First-principles data

* FeB-type TiSi, at 4 GPa: LDA (VWN) average DOS within approximately ±0.2 eV of the Fermi level 0.307 states/eV per atom
* tetragonal Ni6FeMn (P4/mmm, No. 123): PBEsol average DOS within approximately ±0.2 eV of the Fermi level 0.760 states/eV per atom, spin polarisation near the Fermi level -32.84 %, maximum site-projected spin moment 3.211 Bohr magnetons
* tetragonal Pt2PdCoGe2Si2 (I4mm, No. 107), +1.5% biaxial strain in the (001) plane: PW91 average DOS within approximately ±0.2 eV of the Fermi level 0.220 states/eV per atom
* orthorhombic ordered Hf0.25Ti0.75 (Imm2, No. 44), -2.4% uniaxial strain along [100]: PBEsol average DOS within approximately ±0.2 eV of the Fermi level 1.062 states/eV per atom, mean Fermi velocity ⟨v_F⟩ 2.622 10⁵ m/s, E(ε) − E(0) 3.987 meV per atom, σ_uniaxial (tensile > 0) -3.273 GPa
* TlZr2C MAX phase: PBEsol average DOS within approximately ±0.2 eV of the Fermi level 0.291 states/eV per atom
* rhombohedral Al4NAsSb2 (R3m, No. 160), on the lattice of Ga4NAsSb2: PBE average DOS within approximately ±0.2 eV of the Fermi level 0.182 states/eV per atom
* CdI2-type PtSe2, -2% biaxial strain in the (0001) plane: LDA average DOS within approximately ±0.2 eV of the Fermi level 0.256 states/eV per atom, mean Fermi velocity ⟨v_F⟩ 4.613 10⁵ m/s
* trigonal Al2Hf4CN (P-3m1, No. 164): WC average DOS within approximately ±0.2 eV of the Fermi level 0.350 states/eV per atom
* orthorhombic ZrHfCr2N4 (Cmmm, No. 65), -1.5% biaxial strain in the (001) plane: SCAN average DOS within approximately ±0.2 eV of the Fermi level 0.324 states/eV per atom, spin polarisation near the Fermi level 15.12 %, maximum site-projected spin moment 2.797 Bohr magnetons
* CoCu (P63/mmc): PBE average DOS within approximately ±0.2 eV of the Fermi level 0.922 states/eV per atom, mean Fermi velocity ⟨v_F⟩ 3.443 10⁵ m/s, spin polarisation near the Fermi level -63.17 %, maximum site-projected spin moment 1.568 Bohr magnetons
* TiRh3 (Pm-3m): PBE average DOS within approximately ±0.2 eV of the Fermi level 0.868 states/eV per atom, mean Fermi velocity ⟨v_F⟩ 4.192 10⁵ m/s
* cubic Co2Mo (Fd-3m, No. 227): LAK average DOS within approximately ±0.2 eV of the Fermi level 0.650 states/eV per atom, spin polarisation near the Fermi level -29.10 %, maximum site-projected spin moment 1.914 Bohr magnetons